DFT results

According to DFT (r2SCAN), Sr3CaS4 (space group Cmmm) has a formation energy per atom of -2.45 eV/atom. At the DFT (r2SCAN) level, RuRh2Zn (space group P4/mmm, no. 123) shows a formation energy per atom of -0.18 eV/atom. According to SevenNet-l3i5 (machine-learned potential), La3PS2 (space group Immm, no. 71) has a formation energy per atom of -2.03 eV/atom. At the MS0 level, ScTiB4 (space group Immm, no. 71) (remark: doubtful: it includes the strain energy of another functional's geometry) shows a formation energy per atom of -0.91 eV/atom. At the PET-OMat-S (machine-learned potential) level, Cd3Hg2SeTe4 (space group R3m, no. 160) shows a formation energy per atom of -0.36 eV/atom. At the r²SCAN+D3(BJ)-ATM level, Ca2SiO4 (space group P21/m, no. 11) shows a formation energy per atom of -3.34 eV/atom. Experiment gives Ca2SiO4 (monoclinic, P21/c) a formation enthalpy of -2308 kJ/mol. At the SevenNet-l3i5 (machine-learned potential) level, Cs2Mn4Se3S (space group Amm2, no. 38) (remark: not the ground state; doubtful: it relaxed to a cell whose proportions differ from the given one's by over 8%) shows a formation energy per atom of -0.64 eV/atom. According to DFT (PBEsol), TaAu4 (space group C2/m, no. 12) has a formation energy per atom of -0.03 eV/atom. According to WC, CdCuOS (space group P4/nmm, no. 129) (remark: doubtful: it includes the strain energy of another functional's geometry) has a formation energy per atom of -0.45 eV/atom. According to hybrid DFT (HSE06), HfTiCu (space group I4mm, no. 107) has a formation energy per atom of -0.10 eV/atom. At the DFT (LDA) level, AlPbO3 (space group P-31m) shows a formation energy per atom of -2.15 eV/atom. At the DFT (PBEsol) level, Sc2ZnGa (space group P4/mmm, no. 123) shows a formation energy per atom of -0.54 eV/atom. According to PET-OMAD-S (machine-learned potential), Ca2SeH2 (space group I4/mmm, no. 139) has a formation energy per atom of -1.16 eV/atom. According to WC, Ag2ZnAsS4 (space group I-42m, no. 121) (remark: doubtful: it includes the strain energy of another functional's geometry) has a formation energy per atom of -0.15 eV/atom. At the DFT (r2SCAN) level, Na2RhO2F (space group P-3m1) shows a formation energy per atom of -1.88 eV/atom. According to hybrid DFT (HSE06), BaZn2 (space group P6/mmm) has a formation energy per atom of -0.17 eV/atom. At the hybrid DFT (HSE06) level, Ti6In2O (space group P4/mmm) (remark: doubtful: it includes the strain energy of another functional's geometry) shows a formation energy per atom of -0.69 eV/atom. According to DFT (PBEsol), K2CrOCl5 (space group Cm, no. 8) has a formation energy per atom of -1.49 eV/atom. According to PET-OMAD-S (machine-learned potential), Be2Zn2SeS3 (space group C2, no. 5) has a formation energy per atom of -0.90 eV/atom. At the MS-PBEl level, Ag2CuAl (space group Imm2, no. 44) (remark: doubtful: it includes the strain energy of another functional's geometry) shows a formation energy per atom of -0.10 eV/atom. At the DFT (PBEsol) level, ZnTiF6 (space group Fm-3m) shows a formation energy per atom of -3.01 eV/atom. According to r²SCAN+D3(BJ), Sc2CF2 (space group P-3m1) has a formation energy per atom of -2.75 eV/atom. According to SevenNet-l3i5 (machine-learned potential), NaAu3TiTe4 (space group P-43m, no. 215) has a formation energy per atom of -0.46 eV/atom. At the DFT (r2SCAN) level, Mo2VSi6 (space group C222, no. 21) shows a formation energy per atom of -0.45 eV/atom.